First-principles data

We ran rigid-ion Morse (force field) on ordered Mg0.5Zn0.5O [I41/amd, tetragonal] (+1% [100] uniaxial strain) and found that its volume is 9.3 Å³/atom.
We ran DFT-LDA on ordered W0.5Mo0.5SSe [P-6m2, hexagonal] (-1% [1-100] uniaxial strain) (remark: doubtful) and found that its electron effective mass is 0.63 m_e.
When RbAgS [I4/mmm] is calculated with GGA-PBE, the volume is 37.9 Å³/atom.
When ordered NaMnAs0.5Sb0.5 [P4mm, tetragonal] is calculated with PET-OMat-S (machine-learned potential) (remark: doubtful: it relaxed to a cell whose proportions differ from the given one's by over 8%), the shear modulus (Hill average) is 16.71 GPa, the Young's modulus (Hill average) is 43.81 GPa, the Poisson's ratio (Hill average) is 0.311, the longitudinal speed of sound in a polycrystal is 3.558 km/s, the transverse speed of sound in a polycrystal is 1.864 km/s and the elastic Debye temperature is 227.6 K.